| Formula | Space group | Case | Theory | Remark | Result |
|---|---|---|---|---|---|
| (3-dimethylaminopropyl)dimethylindium adsorbed on α-cristobalite SiO2(101) with 4.9 single silanols per nm² | - | 0.61 intact molecules per nm² | HSE06-D3//r2SCAN+rVV10 | the same calculation in r2SCAN+rVV10 missed its lab check | adsorbate binding energy E$_{b}$ (more negative = stronger binding) -0.88 eV |
| m-HfO$_{2}$ | - | interstitial Cu, total magnetic moment 1 μB for q = 0 and 0 μB for q = -1 | DD-r2SCAN | one charge is never the lowest (negative U) | mass-weighted displacement ΔQ between charge states 0 and -1 2.57 amu^½ Å; largest atomic displacement between the 0 and -1 charge states 0.15 Å |
| amorphous InGaZnO$_{4}$ with 6.9 OH/nm² | - | reaction [C6H6N]* + MoO2Cl2 → Cl* + [C6H6N]MoO2Cl at a full inhibitor layer of aniline (bound by aniline + OH* → C6H6N* + H2O; 4.3 per nm²), supercell area of 1.16 nm² | optB88-vdW//r2SCAN+rVV10 | not checked against measurements; from a constrained structure, not a true saddle; one patch of a glass that a learned potential made; the slab has a lower form | saddle-point energy relative to the isolated reactants 0.01 eV; activation energy E$_{a}$ referenced to the adsorbed state 0.75 eV |
| zinc-blende CdS | F-43m | Sb on Cd's site, with the pure elements as reservoirs | r2SCAN with HSE06 band edges | not checked against measurements | energy of defect formation with the Fermi level at the gap centre 1.85 eV; stable charge state q at midgap E$_{F}$ 1 e |
| O_i in a-In-Ga-Zn-O (In:Ga:Zn = 5:1:3) | - | site with a peroxo group for q = 0, binding Zn (1.97 Å) and In (2.35 Å) through one O, and two In (2.11, 2.16 Å) through the other | HSE06 (relaxed in HSE06) | a learned potential made the glass; not checked against measurements, and a related check on crystals missed; the RPA puts such levels lower in energy; one site in one model | (0/-2) transition level below the conduction band 0.59 eV |
| bare Cu(111) | - | reaction HfCl4 → HfCl3* + Cl* at a full inhibitor layer of butylamine (bound by BuNH2 → C4H10N* + ½ H2; 6.1 per nm²), 1.48 nm² cell, gas at 10 Pa | transition-state theory on optB88-vdW//r2SCAN+rVV10 | not checked against measurements; a product has no bond to the surface, and might desorb; an inhibitor lifts off the surface, over an unknown barrier; from a constrained structure, not a true saddle; includes a rearrangement of the surface; the inhibitors move aside, over an unknown barrier; the product can fall back, so it assumes a further step that takes 1 s; with estimated vibrations | log10(r$_{net}$ / s⁻¹) per site at 150 °C, competing reactions neglected -3.4; log10(r$_{net}$ / s⁻¹) per site at 250 °C, competing reactions neglected -3.5; log10(r$_{net}$ / s⁻¹) per site at 350 °C, competing reactions neglected -4.8 |
| Ga vacancy with added 3 H near the interface of amorphous SiO2 on amorphous InGaZnO4 (model 2) | - | 2.4 Å from interface 1 on the amorphous InGaZnO$_{4}$ side | HSE06 | one site in one model; this method missed its lab check | isotropic O-17 hyperfine coupling constant of the atom with the largest spin density, charge state +1 -70.1 MHz |
| A-type La$_{2}$O$_{3}$ | - | Si atom occupying a La lattice site adjacent to an O vacancy, ground-state configuration in each charge state | HSE06 | the supercell may bias an open shell's anisotropy; not checked against measurements | change in formation energy per unit tensile biaxial strain in the (001) plane for charge state +2 with the Fermi level at the valence band maximum 229 meV/%; rate of change of the formation energy with uniaxial-stress tensile strain along [100], q = +2, Fermi energy at the valence band edge, lowest value over orientations -16 meV/%; max ∂E$_{form}$/∂ε for [100] uniaxial stress, tension positive, maximum taken over orientations, charge state q = +2, ε$_{F}$ = VBM 66 meV/% |